We ran PBEsol on the In-Cu compound InCu (space group P63/mmc) and found that its volume per atom is 18 Å³ per atom.
When MnBeZn2O4 (space group I-42m) is calculated with r2SCAN, the largest on-site spin moment is 4.177 μB.
When Sn5PbC4Ge2 (space group P1) is calculated with r2SCAN, the crystallographic density Dx is 6.841 g/cc, the mean nearest-neighbour (NN) spacing is 2.277 angstrom, the unit cell dimension a is 6.650 angstrom, the unit-cell edge length b is 6.672 angstrom, the cell length c is 6.672 angstrom and the average nearest-neighbor distance around Pb (CN = 2) is 2.342 angstrom.
We ran OFR2 on Sr4SbAs (space group Cmcm) and found that its E_f is -0.9 eV/atom.
We ran r2SCAN on Fr2NbSeCl5 (space group I4mm) (+3% uniaxial strain along [001]) and found that its volume per atom is 34 Å³ per atom.
When wurtzite indium nitride is calculated with r2SCAN, the unit cell dimension a is 3.551 angstrom, the cell length c is 5.728 angstrom, the crystallographic density Dx is 6.839 g/cc, the mean nearest-neighbour (NN) spacing is 2.163 angstrom, the shortest In nearest-neighbour distance is 2.163 angstrom and the longest In–X distance (X = first-shell neighbor) is 2.173 angstrom. In the lab, InN (P63mc) shows a = 3.548, c = 5.703 Å and a density of 6.81 g/cm³ (298 K).
When the La-Co-Al compound LaCoAl5 (space group P4/mmm) (at 6 GPa) is calculated with AM05, the density of electronic states g(E) within roughly 0.2 eV on either side of the Fermi level is 0.264 states/eV per atom.
When the Mg-Cu-Zn compound MgCuZn (space group I4mm) is calculated with HISS (remark: doubtful: the k-mesh, or the interpolation on it, may be too coarse), the density of electronic states g(E) within roughly 0.2 eV on either side of the Fermi level is 0.206 states/eV per atom and the avg. Fermi velocity vF is 12.88 10⁵ m/s.
When Ga5P2As2Sb (space group R3m) is calculated with HSE06, the CBM effective mass is 0.09 m0.
We ran r2SCAN on Na2Be2PAs (space group P-6m2) and found that its computed direct band gap is 1.990 eV.
When yttrium cadmium bismuth oxide (YCd2BiO6) (space group R3) is calculated with r2SCAN, the CBM effective mass is 0.29 m0.
We ran HSE06 on the Ba-Cd-Bi compound Ba2CdBi2 (space group Cmc21) and found that its E_f is -0.9 eV/atom.